Simulation summary

NaCaSb (Pnma) by r2SCAN+rVV10 → computed lowest direct bandgap 1.60 eV